Simulation summary

Calculations on rhombohedral Ge2 Ni7 Zn6 in R-3m, rhombohedral with r2SCAN yield a ΔEf of -0.23 eV/atom.